When the (001) surface plane of ZrTa₂C₃ (#139) (d_slab = 20.3 Å) is calculated with r2SCAN+rVV10 (remark: doubtful: it includes the strain energy of another functional's geometry), the surface energy is 2.06 J/m^2.